Computed values

Formula & Case & Functional & Shortest bond from adsorbate C to surface Y [Å] & Largest change in d(C–C) from the free to the adsorbed molecule [Å] & Largest-magnitude change in C-H bond length on adsorption (signed) [Å] \\
\hline
C2H4 adsorbed on bare bixbyite Y2O3(111) & coverage 0.52 per nm², intact & r2SCAN+rVV10 & 3.00 & 0.007 & 0.006 \\